acetic acid adsorbed on GaN(0001), with three Cl for every four top Ga atoms, 0.95 intact molecules per nm² by r2SCAN+rVV10 (remark: the slab has an unscreened polarization field; a bond of the surface opens) -> deformation energy of the substrate 1.47 eV, E_def(adsorbate) 0.20 eV, interaction energy of the deformed adsorbate and surface -2.50 eV, non-local van der Waals contribution to the adsorption energy -0.30 eV